Calculated properties

Formula & Symmetry & Functional & Result \\
\hline
Cs$_3$(P$_2$O$_2$F$_{10}$)(PF$_6$) & P$\bar{1}$ & r2SCAN+rVV10 & G 8 GPa; E 21 GPa \\
Zn$_2$SiS$_2$ & Imm2 & r²SCAN & incompressibility 75 GPa \\